DFT results

Crystal; Space group; Case; experimental value; Theory; Result
Cr1 La1 O1 S2; Pnma; -; -; hybrid DFT (HSE06); "theoretical minimum direct energy gap 2.26 eV; theoretical band gap including spin-orbit coupling 2.07 eV"
Eu2 Mg1 Zn1; P4/mmm; -; -; r2SCAN+rVV10; bulk elastic modulus 31 GPa
Ca1 Cu2 Se4 Si1; Pmn21; -; -; hybrid DFT (HSE06); enthalpy of formation -0.8 eV/atom
Bi1 Pt1 Ti6; Pm-3; -; -; DFT (r2SCAN); volume per atom 17 Å³ per atom
BiSb2; P-3m1; -; BiSb2 (R-3m): density 7.864 g/cm³ (282.85 K, specific gravity of Bi-Sb alloy); r2SCAN+rVV10; "calculated density 7.74 g/cm3; energy relative to the most stable decomposition products 13 meV atom⁻¹; E_coh 2.71 eV/atom; DOS at the Fermi level 0.09 per eV per atom"
Pd8 Sb2 Zn1; R-3c; -; -; DFT (r2SCAN); enthalpy of formation -0.4 eV/atom
C1 Ru32 Ta8 Zn24; I4mm; ISPIN = 1; -; DFT (r2SCAN); volume per atom 14 Å³ per atom
Ca16CoSi7O32; P1; (100) surface; -; DFT (r2SCAN); γ_surf 1.0 J/m2